Simulation summary

When a B-site vacancy in cubic BN (charge -2, spin 1/2, about C3v symmetry, nucleus: B with 4 N at 1.48 to 1.61 Å, 4.02 Å from the atom with the most spin, mean of 3 alike) is calculated with PBEsol on HSE06 geometries (remark: not a gapped ground state in this method), the isotropic ¹¹B hyperfine coupling constant is -1.14 MHz, the ¹¹B anisotropic hyperfine constant b (A∥ = a + 2b) is 0.88 MHz, the ¹¹B quadrupolar coupling constant CQ is -1.17 MHz and the site spin magnetisation (Voronoi-cell integration) is 0.003 electrons.